Task: estimate the r2SCAN+rVV10 result for LiBSe<sub>2</sub> (I-42d, no. 122).
Answer: mean atomic volume 17.6 A^3/atom

Q: What does r2SCAN give for TlPdAc (Pnma, no. 62)?
A: The mean atomic volume is 26.4 A^3/atom.

Task: estimate the r2SCAN+rVV10 result for Mg3Al4As6S8Cl2 (P-3m1).
Answer: mean atomic volume 22.3 A^3/atom

Task: estimate the r2SCAN result for Sc2WO6 (P21/c).
Answer: mean atomic volume 11.3 A^3/atom

Q: What does r2SCAN+rVV10 give for Rb2Ag2PdTe3 (P21/m)?
A: The mean atomic volume is 29.5 A^3/atom.

Q: What does r2SCAN give for ZrHgO<sub>3</sub> (R-3c, no. 167)?
A: The mean atomic volume is 13.3 A^3/atom.

Task: estimate the r2SCANh result for Ga<sub>15</sub>CuAs<sub>15</sub>At (Cm, no. 8).
Answer: mean atomic volume 23.1 A^3/atom

Task: estimate the r2SCAN result for Cd2GaAlAs2S2 (P21).
Answer: mean atomic volume 23.9 A^3/atom